With hybrid DFT (HSE06), we obtain for a Ge dangling bond (backed by three Ge) with Sb in place of the Ge near the interface of GeO2 on Ge(001) (1.4 Å into the Ge from interface 2) (remark: one site in one model; shallow levels aren't counted) a most stable charge state over the full Ge bandgap of 0.00 e.